When AlGa$_2$InAs$_4$ (C2/m, no. 12) is calculated with DFT (LDA), the volume is 19 Å³/atom.
When Ir$_2$MoTa (Cmmm, no. 65) is calculated with DFT-PBEsol, the volume is 15 Å³/atom.
We ran DFT-r2SCAN on GaCuRhCa$_2$ (Imm2, no. 44) and found that its volume is 21 Å³/atom.
When Zn$_2$Rh$_3$Sb (P$\bar{3}$m1, no. 164) is calculated with SevenNet-l3i5 (machine-learned potential), the volume is 15 Å³/atom.